DFT results

With DFT-PBEsol, we obtain for diffusion of Nb along the (10-11)[1-210] symmetric tilt GB in hcp Ru (remark: the same calculation in r2SCAN missed its lab check) an activation energy including any defect formation (along [1-210]) of 4.08 eV, an activation energy including any defect formation (along [10-1-2]) of 4.83 eV, an activation energy in the easiest direction minus the bulk's of -1.26 eV and an activation energy in the easiest direction minus the bulk's, plus the segregation energy of -1.68 eV.
Calculations on diffusion of Bi along the Σ11 (113)[1-10] symmetric tilt GB in fcc Ir with RPBE (remark: the same calculation in r2SCAN missed its lab check) yield an activation energy including any defect formation (along [1-10]) of 2.57 eV, an activation energy including any defect formation (along [33-2]) of 3.31 eV, an activation energy in the easiest direction minus the bulk's of -0.69 eV and an activation energy in the easiest direction minus the bulk's, plus the segregation energy of -1.69 eV.
With RPBE, we obtain for grain-boundary diffusion of B in the bcc W Σ13 (510)[001] symmetric tilt boundary (remark: the same calculation in r2SCAN missed its lab check) an activation energy including any defect formation (along [001]) of 2.90 eV, an activation energy including any defect formation (along [1-50]) of 4.11 eV, an activation energy in the easiest direction minus the bulk's of 1.33 eV and an activation energy in the easiest direction minus the bulk's, plus the segregation energy of -3.04 eV.